Calculated properties

Within r2SCAN+D3(BJ), Hf2ZrNbS8 in Pm is found to have a formation energy of -1.70 eV/atom.